HfZrTiN$_3$ (space group P3m1); r2SCAN; lattice constant a: 3.159 Å; lattice constant c: 7.686 Å
Al$_5$P$_4$As (space group R3m); LAK (remark: doubtful: it includes the strain energy of another functional's geometry); energy of formation: -0.7 eV/atom
Cd$_2$HgZn$_2$S$_5$ (space group R3m), Ga substituting for Zn (site 2 of 2), 1 in 8; MACE-MPA-0 (machine-learned potential); substitution energy: 0.6 eV
Cu$_3$Sn(0001) surface (space group P6$_3$/mmc), 6.5 Å film; PBE; density of states within about 0.2 eV of the Fermi level: 0.412 states/eV per atom